Simulation summary

[MACE-MPA-0+D3(BJ) (machine-learned potential)] BiSbSeTe2 (R3m, rhombohedral): formation energy from the elements = -0.3 eV/atom